Computed values

UMnB4 (Pbam) by DFT (r2SCAN) → volume per atom 10 Å3/atom
Mg2Ni2RuZn5 (P4/mbm) by DFT (r2SCAN) → Vzz(Mg) 2.38 ×10²¹ V/m², EFG asymmetry (Mg) 0.92, magnitude of CQ(Mg) 11.5 MHz, highest Mg NQR frequency 3.07 MHz, Vzz(Ni) -1.89 ×10²¹ V/m², EFG asymmetry (Ni) 0.63
Sc3Pd2In (P4/mmm) by DFT (r2SCAN) → partial DOS of Sc 3d states at EF per eV and Sc atom 0.73, partial DOS of Pd 4d states at EF per eV and Pd atom 0.19, partial DOS of In 5s states at EF per eV and In atom 0.030, partial DOS of In 5p states at EF per eV and In atom 0.31
CrV3S6 (P1) by DFT (r2SCAN) → site-resolved magnetic moment (Cr) 2.83 μB